{"formula": "beta-gallium oxide", "sg": "#12", "case": "Mg_{Ga}–In_{Ga} pair, charge 0, spin 1/2, on the Ga site with 6 O at a mean 2.00 Å and the Ga site with 6 O at a mean 2.00 Å, about C1 symmetry, nucleus: Ga with 6 O at 1.93 to 2.09 Å, 2.09 Å from the atom with the most spin", "xc": "DD-PBE0 on HSE06 geometries", "remark": "the isotropic part lacks core polarization", "A_iso(⁶⁹Ga) [MHz]": -40.7, "axial hyperfine coupling constant b of ⁶⁹Ga (with A∥ = a + 2b) [MHz]": 0.32}
{"formula": "wurtzite GaN", "sg": "P63mc", "case": "interstitial W, charge +1, spin 1/2, about Cs symmetry, nucleus: Ga with 4 N at 1.93 to 1.96 Å, 4.01 Å from the atom with the most spin, mean of 2 alike", "xc": "DD-PBE0 on HSE06 geometries", "remark": "the isotropic part lacks core polarization", "A_iso(⁶⁹Ga) [MHz]": -8.22, "axial hyperfine coupling constant b of ⁶⁹Ga (with A∥ = a + 2b) [MHz]": 0.85}
{"formula": "zinc-blende gallium arsenide", "sg": "#216", "case": "Zn_{Ga}–Si_{As} pair, charge -1, spin 1/2, about C3v symmetry, nucleus: Ga with 1 Si at 2.38 Å and 3 As at 2.46 to 2.49 Å, 2.38 Å from the atom with the most spin, mean of 3 alike", "xc": "DFT-HSE06", "remark": "the isotropic part lacks core polarization", "A_iso(⁶⁹Ga) [MHz]": -15.8, "axial hyperfine coupling constant b of ⁶⁹Ga (with A∥ = a + 2b) [MHz]": 4.07}